First-principles data

Q: What does r2SCAN+rVV10 give for a C atom (in C3NiO3; bonded to O and Ni, and to Hf of the surface) of the adsorbed product of the step Ni(CO)4 → Ni(CO)3* + CO on OH-terminated m-HfO2(-111) (terminal OH: 2.3 nm⁻², bridging OH: 2.3 nm⁻²) (adsorbate coverage of 0.76 per nm²) (remark: the product may have lower forms)?
A: The bonded C–O distance is 1.15 Å, the bonded C–Ni distance is 1.76 Å, the carbon–hafnium bond distance to the surface is 2.90 Å and the perpendicular height above the outermost heavy atom of the adsorbate-free substrate is 1.2 Å.